Simulation summary

| Compound | Symmetry | Functional | Result |
|---|---|---|---|
| MnCu8Zn2 | P-1, No. 2 | DFT (r2SCAN) | ρλ figure of merit along the worst transport axis 19.2 ×10⁻¹⁶ Ω m² |
| Ti2Pt9Au | P4/mmm | DFT (r2SCAN) | ρλ figure of merit along the worst transport axis 19.7 ×10⁻¹⁶ Ω m² |
| Ta3Mo | P21/m, No. 11 | DFT (r2SCAN) | ρλ figure of merit along the worst transport axis 9.64 ×10⁻¹⁶ Ω m² |
| Zr2FeRh | P4/mmm, No. 123 | DFT (r2SCAN) | ρλ figure of merit along the worst transport axis 15.6 ×10⁻¹⁶ Ω m²; spin polarization of the current 54 % |
| MnTiTe3 | R-3, No. 148 | r²SCAN+rVV10 | ρλ figure of merit along the worst transport axis 837 ×10⁻¹⁶ Ω m² |
| Sr3Pd2Al3 | Pnma, No. 62 | DFT (r2SCAN) | ρλ figure of merit along the worst transport axis 40.1 ×10⁻¹⁶ Ω m² |
| Cu11Ga9 | P2/m, No. 10 | DFT (r2SCAN) | ρλ figure of merit along the worst transport axis 19.7 ×10⁻¹⁶ Ω m² |
| Nb2MoGa2 | P4/mbm, No. 127 | DFT (r2SCAN) | ρλ figure of merit along the worst transport axis 33.2 ×10⁻¹⁶ Ω m² |
| CoNi14Cu | Amm2 | DFT (r2SCAN) | ρλ figure of merit along the worst transport axis 9.28 ×10⁻¹⁶ Ω m²; spin polarization of the current 65 % |
| Nb2Te3Se | P-6m2, No. 187 | r²SCAN+rVV10 | ρλ figure of merit along the worst transport axis 182 ×10⁻¹⁶ Ω m²; spin polarization of the current 2 % |
| YSc2MgPd4 | R-3m, No. 166 | DFT (r2SCAN) | ρλ figure of merit along the worst transport axis 10.7 ×10⁻¹⁶ Ω m² |
| LaScCu10 | Pmmm, No. 47 | DFT (r2SCAN) | ρλ figure of merit along the worst transport axis 16.9 ×10⁻¹⁶ Ω m² |